DFT-LDA gives cesium zinc silicide (Cs₂ZnSi) (space group No. 63) (-2% (001) biaxial strain) an orientationally averaged effective hole mass (harmonic average) of 0.573 m0.